First-principles data

When Ru(CH2CHCHCH2)(PhEt) adsorbed on Ru(10-15) precovered with 5.9 O per nm² (1.69 nm² cell, PhEt: ethylbenzene) is calculated with rev-vdW-DF2 (remark: the layer rearranges into a higher form than its reference, and a lower one may exist; the search may have missed a lower arrangement of the layer), the shortest bond from adsorbate Ru to surface Ru is 2.64 Å, the shortest bond from adsorbate C to surface Ru is 2.16 Å, the longest C-C bond length within the adsorbate is 1.54 Å and the longest Ru-C bond length within the adsorbate is 2.31 Å.